DFT results

According to r²SCAN, Co₂YP₂ in I4/mmm has a volume of 13.8 Å³ per atom.